Computed values

amorphous InGaZnO4 of low density (5.24 g/cm³), O atom (bonded to 2 In, 1 Ga and 1 Zn; 2.70 Å from the defect) at an O vacancy holding two H (charge 0; as two H on metals; the missing O was bonded to 2 In and 1 Ga; nearest metals Ga at 1.8 Å, In at 2.3 Å, In at 2.4 Å, Ga at 3.2 Å and Ga at 3.4 Å) by LAK on r2SCAN geometries (remark: such values missed their lab check; a learned potential made the glass) -> quadrupole coupling C_Q of ¹⁷O 2.54 MHz
monoclinic hafnium oxide, ruthenium interstitial, net spin 1 μB at charge -1 and 0 μB at charge -2 by DD-r2SCAN (remark: one charge is never the lowest (negative U); such values missed their lab check) -> relaxation energy (charge -1, from the geometry of charge -2) 1.00 eV, Huang Rhys factor (charge -1, from the geometry of charge -2) 28, effective phonon energy (charge -1, along the -1/-2 configuration coordinate) 29 meV, relaxation energy (charge -2, from the geometry of charge -1) 0.98 eV, Huang Rhys factor (charge -2, from the geometry of charge -1) 27, effective phonon energy (charge -2, along the -1/-2 configuration coordinate) 29 meV
aqueous cleavage of the Si-O bond of Si(OH)2(O⁻)-OSiH3 (a cluster model of SiO2 in an alkali) by H3PO4, 3 further explicit waters, etchant at 1 mol/L, associative path by ωB97M-V/SMD//B3LYP-D4 (remark: this method missed its lab check) -> gas-phase electronic part of the Gibbs energy barrier at 25 °C 54.7 kJ/mol, continuum solvation part of the Gibbs energy barrier at 25 °C -0.6 kJ/mol, zero-point part of the Gibbs energy barrier at 25 °C -1.4 kJ/mol, thermal enthalpy part of the Gibbs energy barrier at 25 °C -5.4 kJ/mol, entropic (-TΔS) part of the Gibbs energy barrier at 25 °C 16.8 kJ/mol
α-cristobalite SiO2(101) surface with 4.9 single silanol groups per nm², surface O atom (bonded to H and Si, and to Hf of the adsorbate; level with the adsorbate-free surface's top heavy atom) beside the adsorbed product of the step O-HfCl3* + tBuOH → O-HfCl2(OtBu)* + HCl (earlier: HfCl4 binds at O-H and loses Cl as HCl), coverage 0.61 per nm² by HSE06 ΔSCF on r2SCAN+rVV10 geometries (remark: its lab check passed, but had no case like this; the product may have lower forms) -> core-level O 1s binding energy (from the vacuum level of the adsorbate-free surface, calibrated to one measured line) 539.36 eV, core-level O 1s binding-energy shift (relative to the substrate's own line) 1.41 eV
gaseous NbMe, name: methylniobium by ωB97X-D3(BJ) -> Hirshfeld charge on the Nb atom 0.25 e, Hirshfeld charge on the methyl ligand -0.25 e, Hirshfeld spin population on the Nb atom 3.91, Hirshfeld spin population on the methyl ligand 0.09
polar orthorhombic (Pca21) Hf0.5Zr0.5O2 with Al on 6.25% of the cation sites, Ge on 3.12% of the cation sites and compensating vacancies on 1.56% of the O sites, stress-free, one quasi-random Zr15Hf14Al2GeO63 cell, lowest unconstrained path found for polarization reversal in 32 formula units by r2SCAN+rVV10 -> volume per cation site (at the transition state) 33.29 Å³, calculated band gap (at the transition state) 4.03 eV
single Pt atom on unsupported 1H-phase MoTe2 monolayer with one substitutional O at an upper-face Te site by HSE06+rVV10 on r2SCAN+rVV10 geometries (remark: not checked against measurements) -> barrier to pass through the sheet from its deepest site 1.51 eV
the reaction MoO2Cl2* → MoOCl2* + O* on Mo(110) precovered with 10.7 H per nm², 1.12 nm² cell by harmonic transition-state theory on rev-vdW-DF2 (remark: this method missed its lab check on clean surfaces' barriers; the layer rearranges into a higher form than its reference, and a lower one may exist; it may split as it lands; may be too fast, as any rise to the separated fragments isn't counted) -> log10 of the forward rate constant in s⁻¹ (200 °C) 10.5, log10 of the forward rate constant in s⁻¹ (300 °C) 11.0, log10 of the forward rate constant in s⁻¹ (400 °C) 11.4
the aqueous cleavage of the Si-O bond of Si(OH)3-OSiH3 (a cluster model of SiO2) by F⁻, 1 further explicit water, etchant at 1 mol/L, associative path by LC-ωPBE-D3(BJ)/SMD//B3LYP-D4 (remark: this method missed its lab check; the change with temperature is unreliable; with so few waters the separated reactants lie too high, so the etchant seems too reactive) -> log10 of the Eyring rate per bond in s⁻¹ (80 °C, 1 mol/L of etchant) 5.9
asymmetric 52.2° grain boundary (3 -4 0)/(2 -11 10) (Σ75) in CsCl-type OsAl by PBEsol + Landauer transport (remark: the same calculation in r2SCAN missed its lab check on pure metals' clean boundaries; may not be converged) -> specific resistance 1.24 fΩ m², mean electron reflection probability (incident from the (3 -4 0) grain) 62.9 %, mean electron reflection probability (incident from the (2 -11 10) grain) 63.2 %, Landauer conductance per area 0.5072 ×10¹⁵ S/m²
the gas-phase oxidative addition CuCp + Si2H6 → Cu(SiH3)2Cp by r2SCAN-D4//ωB97X-D3(BJ) (remark: the same calculation in ωB97M-V missed its lab check on transition metals' reaction enthalpies; the bond is only partly broken in the product) -> reaction enthalpy at 298 K -168.9 kJ/mol
otherwise bare Si(001)-2×1 with one Ge atom in the nearest like top site that isn't bonded to the site, reaction SiH2Cl* → SiH2* + Cl* (decomposition of an adsorbed fragment; the group's Cl moves to a surface Si atom that is three or more bonds from its site, and its Si atom bonds to a surface Si atom that is two bonds from its site) at the two atoms of one dimer (Si-SiH2Cl and Si-Cl), 2.36 nm² cell by RPBE//r2SCAN+rVV10 (remark: r2SCAN+rVV10 missed its lab check on barriers; the path was followed in a higher electronic state) -> activation barrier 0.94 eV, reverse barrier 1.26 eV
w-GaN with Ca at 6.25% of the metal sites and charge-balancing vacancies at 2.08% of the N sites, stress-free, one quasi-random Ga45Ca3N47 cell, uniform polarization reversal through the layered hexagonal structure by r2SCAN+rVV10 -> mean travel of the anions relative to the cations 1.252 Å, effective charge of an anion over its travel -2.99 e
nitrogen vacancy near the Si4O5N2/Si(001) interface, 3.7 Å into the amorphous Si4O5N2 from interface 2, at a site bonded to 3 Si by DFT-r2SCAN (remark: one site in one model; shallow levels aren't counted; the defect moves or rebonds away from this site) -> stable charge across the gap of Si 1 e
the aqueous half-reaction [MoO2(OH)2(H2O)] + e⁻ ⇌ [MoO(OH)4]⁻ by ωB97M-V/SMD//B3LYP-D4 with no outer waters and a literature proton hydration energy (remark: this method missed its lab check; the method's mean absolute error on like measurements is 0.49 V) -> standard reduction potential vs SHE 0.09 V
bixbyite indium oxide, iron-for-indium substitution, charge +2, spin 3/2, on the In site with 6 O at a mean 2.18 Å, about S6 symmetry, nucleus: In with 6 O at 2.17 to 2.23 Å, 5.07 Å from the atom with the most spin, mean of 6 alike by DD-PBE0 on HSE06 geometries (remark: the isotropic part lacks core polarization) -> isotropic ¹¹⁵In hyperfine coupling a 1.03 MHz, axial ¹¹⁵In hyperfine coupling b (A∥ = a + 2b) 0.13 MHz
gas-phase reaction Te(NCO)2 → Te(NCO) + NCO by a collision-limit estimate on ωB97M-V//PBE0-D3(BJ) (remark: not checked against measurements) -> log10 of an upper bound on the high-pressure rate constant in s⁻¹ (200 °C) -8.6, log10 of an upper bound on the high-pressure rate constant in s⁻¹ (300 °C) -3.9, log10 of an upper bound on the high-pressure rate constant in s⁻¹ (400 °C) -0.6
bare W(110) vs. amorphous Si3N4, NH2 and NH densities 4.3 and 4.3 nm⁻², initial uptake of tetrakis(tert-butoxo)hafnium after the inhibitor bis(dimethylamino)dimethylsilane (100 Pa; a layer with a one-molecule gap in each cell wherever it stays), precursor at 10 Pa by transition-state theory on optB88-vdW//r2SCAN+rVV10 (no better than guessing on published processes) (remark: r2SCAN+rVV10 missed its lab check on sticking probabilities; first steps on ideal surfaces, not a film's selectivity; one patch of a glass that a learned potential made; the slab has a lower form; this approach missed its lab check on selectivity; uptake on W(110) is rough) -> log10 of the uptake rate on W(110) over that on Si3N4 (150 °C) -7.0, log10 of the uptake rate on W(110) over that on Si3N4 (250 °C) -7.5, log10 of the uptake rate on W(110) over that on Si3N4 (350 °C) -6.6
AlF3 adsorbed on hydroxylated α-Al2O3(0001), with 15.3 bridging OH per nm², coverage 0.73 per nm², intact by r2SCAN+rVV10 -> shortest bond from adsorbate Al to surface O 1.82 Å, shortest hydrogen bond (O-H···F, from the surface's H to the acceptor) 1.82 Å, largest change in Al-F bond length on adsorption 0.054 Å
the reaction RuOF2* → RuOF* + F* on Ru(0001) by RPBE//rev-vdW-DF2 (remark: this method puts whole depositions too far uphill) -> reaction energy (each species adsorbed separately) -0.27 eV
Σ7 (41-50) twin boundary in WC-type TaN by DFT-PBEsol (remark: not checked against measurements; a lower structure may exist) -> work of separation 4.10 J/m²
C15 ZrW2, r2SCAN structure by LAK -> ballistic conductance per area (across the (001) plane) 0.421 ×10¹⁵ S/m², ballistic conductance per area (across the (110) plane) 0.432 ×10¹⁵ S/m², ballistic conductance per area (across the (111) plane) 0.434 ×10¹⁵ S/m²
bare Si(100), with buckled dimers (p(2×2)), band of the twist of CH2 bonded to C and N (mixed with the wag of CH2 bonded to C and N; 4 modes per cell) at the reacting site after the step Hf(NEtMe)4 → Hf(NEtMe)3* + NEtMe*, 1.2 nm² cell by r2SCAN+rVV10 (remark: the product may have lower forms) -> share of the named motion in the band 57 %
m-phase Hf0.5Zr0.5O2 (P21/c) with a carbon content of 3.12% of all cations, stress-free, one quasi-random Zr16Hf15CO64 cell by DFT-PBEsol (remark: not checked against measurements) -> shortest edge of the pseudocubic cell 5.131 Å, middle edge of the pseudocubic cell 5.176 Å, longest edge of the pseudocubic cell 5.298 Å
an isolated pair of neutral Sc and Lu atoms, lowest electronic state found, head-on collision, by centre-of-mass energy by scalar-relativistic MP2 (remark: not checked against measurements) -> distance of closest approach (at 1 eV) 1.976 Å, distance of closest approach (at 3 eV) 1.810 Å, distance of closest approach (at 100 eV) 1.054 Å, distance of closest approach (at 300 eV) 0.830 Å, distance of closest approach (at 1000 eV) 0.606 Å
HfSiO4 (space group I41/amd), interstitial K, with the pure elements as reservoirs by DFT-HSE06 (remark: a lower state may be missing; not checked against measurements) -> formation energy with Fermi level in mid gap 5.50 eV, most stable charge with Fermi level in mid gap 1 e, formation energy with Fermi level at valence band top (charge +1) 1.89 eV
C occupying Si sites at the (131) twin plane in C54 TiSi2, 1.37 solute atoms per nm², with a the shortest axis and c the longest by RPBE (remark: not checked against measurements) -> segregation energy from the same sort of site in bulk TiSi2 (negative if bound) (most stable site) -1.41 eV
β-silicon nitride, zinc-for-silicon substitution, with the pure elements as reservoirs by r2SCAN with HSE06 band edges (remark: not checked against measurements) -> formation energy with Fermi level in mid gap 3.27 eV, most stable charge with Fermi level in mid gap -2 e
InMe3 adsorbed on bare CoSi2(111), ending in a Si-Co-Si trilayer, coverage 0.91 per nm², intact by rev-vdW-DF2 (remark: not checked against measurements; at best metastable, as a reacted form is lower in r2SCAN+rVV10) -> adsorption energy (negative if bound) -0.79 eV
Cl substituting for Ru at the metastable form of the coincidence interface of RuAl(110) with O-terminated α-quartz SiO2(0001), one solute atom per 1.26 nm², matched at 10:6 surface cells, rotated by 0°, SiO2 strained by 1.1% and -1% by RPBE (remark: not checked against measurements; an idealized interface, with no sites tried inside the SiO2; the partner has distorted; the clean interface may be only metastable; a lower, rearranged form isn't counted; the host has moments that may be an artifact; the interface was relaxed in a higher electronic state; the solute relaxes over 1 Å off that site) -> segregation energy from a substitutional site in bulk RuAl (negative if bound) (most stable site) -4.42 eV
ZB gallium arsenide, boron interstitial, charge +1, no free-carrier scattering, 1e20 defects/cm³, 300 K, relaxation-time approximation by r2SCAN + T-matrix and Boltzmann transport (remark: this method missed its lab check on dopants that give free carriers; the defect's scattering is probably a little low) -> phonon frequency (below which 50% of the heat is carried) 1.3 THz, phonon mean free path (below which 50% of the heat is carried) 240 nm
subsurface interstitial O under the Al/Ir-terminated IrAl(110) surface, 2.0 O atoms/nm², most stable site 2.15 to 4.3 Å deep by BEEF-vdW on rescaled rev-vdW-DF2 geometries (remark: the same calculation in rev-vdW-DF2 missed its lab check on pure metals; a whole plane shifted sideways, so it may depend on the slab's size) -> absorption energy (O taken from gaseous H2O minus H2, negative if exothermic) 3.43 eV, energy relative to O on the surface 3.75 eV